Simulation summary

molybdenum disilicide (MoSi2) (#139), Ni incorporated on the Mo sublattice by r2SCAN (remark: not checked against measurements; may not be converged with the cell's size) => Ni impurity formation energy, referenced to bulk Ni and bulk Mo 2.38 eV
single interstitial Cu atom in a-MgAl2O4, defect charge -1, E_F at mid-gap, mean over cells (lowest-energy site in each) by HSE06 on r2SCAN geometries (remark: not checked against measurements; a learned potential made the glass) => solution energy (atomic Cu reference) 1.24 eV
an extra Mo atom in phosphosilicate glass with one P to eight Si, charge +1, Fermi level at mid-gap, mean over cells' lowest sites by r2SCAN (remark: not checked against measurements; the glass is a bond-switching model) => solution energy with bulk molybdenum as the reference state 3.47 eV, solution energy (atomic Mo reference) -2.15 eV
hydrogenated amorphous silicon carbonitride (a-SiCN:H, 21 at.% H, Si46N32C26H28 cell), one He atom, lowest-energy interstitial site of one cell, centre 2.19 Å from the nearest pristine host atom, shortest contact with the host He···H 2.20 Å by rev-vdW-DF2 on r2SCAN+rVV10 geometries (remark: not checked against measurements; the glass is a bond-switching model) => incorporation energy relative to the isolated gas species (negative if bound) -0.01 eV
platinum (Pt) (#225), one oxygen atom captured by a single vacancy, O coordinated by 3 Pt, vacancy formation energy included, O from H2O releasing H2 by RPBE on rescaled r2SCAN geometries (remark: not checked against measurements; run without spin, though r2SCAN would give the crystal moments) => energy of solution ΔE_sol (ZPE not included) 3.72 eV, impurity solution energy after r2SCAN zero-point correction 3.51 eV
densified non-crystalline SiO2, one Xe atom, lowest-energy interstitial site of one cell, centre 2.77 Å from the nearest pristine host atom, shortest contact with the host Xe···O 3.00 Å by PBE0-D3(BJ) on r2SCAN+rVV10 geometries (remark: not checked against measurements; the glass is a bond-switching model) => incorporation energy relative to the isolated gas species (negative if bound) 0.77 eV
amorphous silicon oxycarbide with 9% C and no H (modelled as Si42C10O64), one CH4 molecule, at one cell's lowest site, centred 3.49 Å from the nearest atom of the undisturbed glass, closest contact H to O 2.76 Å by rev-vdW-DF2 on r2SCAN+rVV10 geometries (remark: not checked against measurements; the glass is a bond-switching model) => incorporation energy relative to the isolated gas species (negative if bound) -0.37 eV
ditantalum nitride (Ta2N) (#162), Cu incorporated on the N sublattice, lowest-energy inequivalent site, rich limits bounded by the elemental phases or spontaneous vacancy formation, competing compounds not considered by RPBE on r2SCAN geometries (remark: not checked against measurements) => Cu impurity formation energy in the Ta-rich limit, referenced to bulk Cu 3.27 eV, Cu impurity formation energy in the N-rich limit, referenced to bulk Cu 5.62 eV
interstitial Al atom in densified a-SiO2, defect charge +2, E_F at mid-gap, mean over cells (lowest-energy site in each) by PBEsol on r2SCAN geometries (remark: not checked against measurements; the glass is a bond-switching model) => solution energy with bulk aluminum as the reference state 2.35 eV, solution energy (atomic Al reference) -1.46 eV
single interstitial Rh atom in a-Ru50Zr50, optimized from starting points in the largest free-volume pockets, avg. over sites by RPBE on r2SCAN geometries (remark: not checked against measurements; a learned potential made the glass) => solution energy with bulk rhodium as the reference state -0.72 eV, solution energy at the saddle point of the lowest-barrier hop, relative to bulk Rh 0.27 eV
TiAl3 (I4/mmm), B trapped at a vacancy of Ti, B next to 5 Al and 3 Ti, host Al displaced off the lattice sites, including the vacancy's formation, B taken from α-rhombohedral B, removed Ti referred to the pure element by PBEsol on rescaled r2SCAN geometries (remark: not checked against measurements; a site further from the vacancy may bind it more) => energy of solution ΔE_sol (ZPE not included) 3.32 eV
single interstitial K atom in a-ZrSiO4, defect charge +1, E_F at mid-gap, mean over cells (lowest-energy site in each) by r2SCAN+rVV10 on r2SCAN geometries (remark: not checked against measurements; a learned potential made the glass) => solution energy with bulk potassium as the reference state -3.41 eV, solution energy (atomic K reference) -4.33 eV
hydrogenated amorphous silicon carbonitride (SiCN:H) with 39% H (modelled as Si36N22C28H54), one Ar atom, at one cell's lowest site, centred 2.86 Å from the nearest atom of the undisturbed glass, closest contact Ar to H 2.88 Å by PBE0-D3(BJ) on r2SCAN+rVV10 geometries (remark: not checked against measurements; the glass is a bond-switching model) => incorporation energy relative to the isolated gas species (negative if bound) -0.23 eV
single interstitial Ir atom in a-TiN, optimized from starting points in the largest free-volume pockets, avg. over sites by r2SCAN (remark: not checked against measurements; a learned potential made the glass) => solution energy with bulk iridium as the reference state 0.89 eV
single interstitial Pb atom in a-InGaZnO4, defect charge +3, E_F at mid-gap, mean over cells (lowest-energy site in each) by HSE06 on r2SCAN geometries (remark: not checked against measurements; a learned potential made the glass) => solution energy (atomic Pb reference) -3.97 eV
single interstitial Cu atom in a-LaAlO3, defect charge -1, E_F at mid-gap, mean over cells (lowest-energy site in each) by DD-PBE0 on r2SCAN geometries (remark: not checked against measurements; a learned potential made the glass) => solution energy (atomic Cu reference) 0.52 eV
platinum dialuminide (PtAl2) (#225), F bound to the Al vacancy, F coordinated by 2 Al, one Pt displaced from its lattice site onto the Al sublattice, vacancy formation energy included, referenced to F2 gas and elemental Al by r2SCAN (remark: not checked against measurements) => energy of solution ΔE_sol (ZPE not included) -0.37 eV, solution energy E_sol including zero-point energy -0.35 eV
titanium mononitride (TiN) (#225), Cu incorporated on the Ti sublattice by RPBE on r2SCAN geometries (remark: not checked against measurements) => Cu impurity formation energy, referenced to bulk Cu and bulk Ti 4.42 eV
amorphous-phase Al3O3N, one H2 molecule, lowest-energy interstitial site of one cell, centre 2.11 Å from the nearest pristine host atom, shortest contact with the host H···Al 2.10 Å by r2SCAN on r2SCAN+rVV10 geometries (remark: not checked against measurements; a learned potential made the glass; for the intact gas, which may also react with the glass) => incorporation energy relative to the isolated gas species (negative if bound) 0.45 eV
Al3Sc (Pm-3m), Li on Sc's site by optB86b-vdW on r2SCAN geometries (remark: not checked against measurements) => Li impurity formation energy, referenced to bulk Li and bulk Sc 1.59 eV
a-SiC:H (42 at.% H, Si40C44H60), one CO molecule, lowest-energy interstitial site of one cell, centre 2.08 Å from the nearest pristine host atom, shortest contact with the host C···H 2.01 Å by PBE0-D3(BJ) on r2SCAN+rVV10 geometries (remark: not checked against measurements; the glass is a bond-switching model; for the intact gas, which may also react with the glass) => incorporation energy relative to the isolated gas species (negative if bound) 0.25 eV
interstitial Ru atom in amorphous hydrogenated silicon nitride, a-SiN:H, containing 20 at.% H, defect charge +2, E_F at mid-gap, mean over cells (lowest-energy site in each) by DD-PBE0 on r2SCAN geometries (remark: not checked against measurements; the glass is a bond-switching model; the glass settled further in some cells) => solution energy (atomic Ru reference) -1.89 eV
titanium disilicide (TiSi2) (#70), F bound to the Si vacancy, 2 Ti and 1 Si around F, counting Si vacancy formation relative to pure Si, F supplied by HF with loss of H2 by RPBE on rescaled r2SCAN geometries (remark: not checked against measurements) => energy of solution ΔE_sol (ZPE not included) 2.49 eV, impurity solution energy after r2SCAN zero-point correction 2.42 eV
organosilicate glass (SiCOH) with CH3/Si = 1/3 (Si30C10O55H30 model), one H2 molecule, guest in the most stable position of one cell, its centre 2.77 Å from the nearest atom of the empty glass, nearest guest–host pair H–H at 2.82 Å by r2SCAN on r2SCAN+rVV10 geometries (remark: not checked against measurements; the glass is a bond-switching model) => incorporation energy relative to the isolated gas species (negative if bound) -0.04 eV
CoSi2 (Fm-3m), Mn on Si's site by RPBE on r2SCAN geometries (remark: not checked against measurements) => Mn impurity formation energy, referenced to bulk Mn and bulk Si 0.67 eV
amorphous-phase Si4O5N2, one H2O molecule, lowest-energy interstitial site of one cell, centre 2.3 Å from the nearest pristine host atom, shortest contact with the host H···O 1.82 Å by r2SCAN+rVV10 (remark: not checked against measurements; a learned potential made the glass; for the intact gas, which may also react with the glass) => incorporation energy relative to the isolated gas species (negative if bound) -0.63 eV, ZPE correction to the solution energy 0.13 eV
single interstitial Ge atom in a-Si3N4, defect charge +2, E_F at mid-gap, mean over cells (lowest-energy site in each) by r2SCAN+rVV10 on r2SCAN geometries (remark: not checked against measurements; a learned potential made the glass; the guest binds to a flaw of the glass in some cells) => solution energy with bulk germanium as the reference state 2.78 eV, solution energy (atomic Ge reference) -1.28 eV
amorphous-phase ZrO2, one H2O molecule, lowest-energy interstitial site of one cell, centre 2.1 Å from the nearest pristine host atom, shortest contact with the host H···O 1.40 Å by PBE0-D3(BJ) on r2SCAN+rVV10 geometries (remark: not checked against measurements; a learned potential made the glass; for the intact gas, which may also react with the glass) => incorporation energy relative to the isolated gas species (negative if bound) -0.86 eV
single interstitial Sn atom in a-Al2O3, defect charge +2, E_F at mid-gap, mean over cells (lowest-energy site in each) by r2SCAN (remark: not checked against measurements; a learned potential made the glass) => solution energy with bulk tin as the reference state 1.28 eV, solution energy (atomic Sn reference) -1.84 eV
niobium metal (Nb) (#229), Si interstitial defect by r2SCAN (remark: not checked against measurements) => impurity formation energy of Si with μ_Si = E_bulk(Si) 1.32 eV
dinickel silicide (Ni2Si) (#62), C bound to the Si vacancy, C coordinated by 6 Ni, vacancy formation energy included, referenced to diamond and elemental Si by RPBE on rescaled r2SCAN geometries (remark: not checked against measurements) => energy of solution ΔE_sol (ZPE not included) 3.33 eV
V2AlC (P63/mmc), H trapped at a vacancy of Al, H next to 3 V, including the vacancy's formation, H taken from H2 gas, removed Al referred to the pure element by PBEsol on rescaled r2SCAN geometries (remark: not checked against measurements) => energy of solution ΔE_sol (ZPE not included) 2.05 eV, impurity solution energy after r2SCAN zero-point correction 2.12 eV